Computed values

When antisite Si on the N sublattice in β-silicon nitride (charge state +2, slightly distorted from C3 to C1 symmetry) is calculated with PBEsol at r2SCAN's lattice, the bond length Si-N (at the defect) is 1.899 Å. When the reaction (MeCp)* → cyclo[C(CH2)CHCHCHCH]* + H* on Al/Sc-terminated Al3Sc(111) is calculated with r2SCAN+rVV10//rev-vdW-DF2 (remark: the same calculation in rev-vdW-DF2 missed its lab check), the activation barrier from the adsorbed reactant is 1.33 eV. We ran PBEsol on the band of the skeletal bend at Mo bonded to Cl, two O and Si (mixed with the Mo-Cl stretch of Cl bonded to Mo; one mode per cell) at the reacting site after the step Si-H* + MoO2Cl2 → Si-MoO2Cl* + HCl on Si0.5Ge0.5(100)-(2×1), with one H on each dimer atom (1.2 nm² cell) (remark: one random arrangement of the alloy; the product may have lower forms) and found that its harmonic wavenumber is 317 cm-1. When a Cl atom (bonded to Zn, and to In of the surface) of intact adsorbed ZnCl2 on bare amorphous InGaZnO4 (coverage 0.86 per nm²) is calculated with r2SCAN on r2SCAN+rVV10 geometries (remark: one small patch, and a learned potential made the glass), the Bader charge of Cl (ground state) is -0.63 e, the Bader charge of Cl (with the core hole, counting its charge) is 0.05 e and the adsorbate's gain of Bader electrons with the core hole (which overstates the charge transfer) is 0.26. When the gas-phase dissociation SiH2FBr⁺ → SiH2F + Br⁺ is calculated with ωB97M-V//ωB97X-D3(BJ) (remark: not checked against measurements), the dissociation energy at 0 K is 5.06 eV. When one Ir adatom on Ir(111) with substitutional Pd at x = 0.25 in the first atomic layer is calculated with PBEsol (remark: the same calculation in r2SCAN+rVV10 missed its lab check on metal adatoms; the added element's arrangement is assumed), the adsorption energy from the free atom (negative if bound) is -6.532 eV. When B–F cleavage of [B(OH)3-F]⁻(aq) by OH⁻(aq) (with 3 extra water molecules treated explicitly, 1 mol L⁻¹ etchant, via a dissociative pathway) is calculated with ωB97M-V/C-PCM//B3LYP-D4 (remark: this method missed its lab check; the change with temperature is unreliable; continuum solvation is poor at so high a charge), the log10 of the Eyring rate per bond in s⁻¹ (80 °C, 1 mol/L of etchant) is 3.5. We ran RPA+rSE@PBEsol//r2SCAN+rVV10 on EtSH adsorbed on bare Ge(100), with buckled dimers (p(2×2)) (intact molecule, surface coverage 0.78 nm^-2) (remark: this method missed its lab check) and found that its adsorption energy (negative if bound) is -1.07 eV.